Calculated properties

[DFT-PBEsol] bare Ru(0001), band of the antisymmetric deformation of CH3 bonded to C (the higher in wavenumber of 2 such; 3 modes per cell) at the reacting site after the step AlMe2(OiPr) → AlMe(OiPr)* + Me*, 1.0 nm² cell (remark: not checked against measurements; the product may have lower forms): integrated IR absorption intensity per cell, polarised along the surface normal = 3.6 km/mol
[DFT-PBEsol] β-Si3N4(0001) with 6.0 NH2 and 6.0 NH per nm², band of the symmetric Ru-C stretch of CH bonded to two C and Ru (mixed with the skeletal bend at Ru bonded to five C and N; one mode per cell) at the reacting site after the step N-H* + Ru(EtCp)(dmpd) → N-Ru(EtCp)* + Hdmpd (dmpd = 2,4-dimethylpentadienyl), 1.5 nm² cell (remark: not checked against measurements; the product may have lower forms; less sure, as it couples to atoms that were held): integrated IR absorption intensity per cell, polarised along the surface normal = 1.8 km/mol
[DFT-PBEsol] a-SiO2 with 4.1 surface OH sites per nm², band of the O-C stretch of CH3 bonded to O (the 2nd highest in wavenumber of 3 such; one mode per cell) at the reacting site before the step O-H* + O-Hf(OMe)3* → (O)2Hf(OMe)2* + MeOH (earlier: Hf(OMe)4 monomer binds at O-H and loses OMe as MeOH), cell area 1.5 nm² (remark: not checked against measurements; one small patch, and a learned potential made the glass; rough, from few k-points): per-cell infrared absorption intensity summed over x and y in the surface plane = 370 km/mol
[rev-vdW-DF2] clean Si(001)-2×1, band of the scissor of SiH2 bonded to Si (mixed with the scissor of SiH2 bonded to Ge and Si; one mode per cell) at the reacting site after the step Si2H6(g) → Si2H5* + H* (at the two atoms of one dimer (bare Si and bare Ge)), 2.4 nm² cell (remark: not checked against measurements; the product may have lower forms): integrated IR absorption intensity per cell, polarised along the surface normal = 0.8 km/mol